| crystal | symmetry | functional | result |
|---|---|---|---|
| CsPu3F9 | P-6m2 | r²SCAN+U | mean Bader atomic volume of cesium 43.2 Å^3; mean Bader atomic volume of plutonium 22.2 Å^3; mean Bader atomic volume of fluorine 18.3 Å^3 |
| Zr(SeO3)2 | P21/c | r2SCAN meta-GGA | mean Bader atomic volume of zirconium 10.2 Å^3; mean Bader atomic volume of selenium 16.5 Å^3; mean Bader atomic volume of oxygen 16.7 Å^3 |
| ZrSn2O6 | P-31m | r2SCAN meta-GGA | zz component of the Zr electric-field-gradient tensor in its principal axis system 0.38 ×10²¹ V/m²; EFG asymmetry parameter η at the Zr site 0.00; magnitude of the Zr quadrupole coupling constant 1.62 MHz; highest NQR transition frequency for Zr 0.487 MHz; zz component of the Sn electric-field-gradient tensor in its principal axis system 4.59 ×10²¹ V/m²; EFG asymmetry parameter η at the Sn site 0.00 |
| Ba4Fe2PtO10 | Cmce | r²SCAN+U shifted to the HSE06 gap | refractive index in the long-wavelength limit 2.99; high-frequency dielectric constant 8.94; refractive index at 589 nm 2.06; double refraction at long wavelengths 0.621; refractive-index anisotropy at 589 nm 0.923; photon energy hν at the 1 per micron onset of direct absorption 0.94 eV |
| SrMn2Al9 | P6/mmm | r2SCAN meta-GGA | 11 component of the elastic stiffness tensor in Voigt notation 143 GPa; 12 component of the elastic stiffness tensor in Voigt notation 58.1 GPa; 13 component of the elastic stiffness tensor in Voigt notation 34.7 GPa; 33 component of the elastic stiffness tensor in Voigt notation 120 GPa; 44 component of the elastic stiffness tensor in Voigt notation 61.7 GPa |
| Co4PdPt5 | P4/mmm | r2SCAN meta-GGA | formation energy from the elements -0.1 eV per atom |
| ScGa5Al | P4/mmm | r2SCAN meta-GGA | imaginary dielectric function ε_2 (interband only) at 3 eV 16; imaginary dielectric function ε_2 (interband only) at 5 eV 7.1 |
| EuIr2Ge2 | I4/mmm | r2SCAN meta-GGA | Eu magnetic moment 6.76 μB |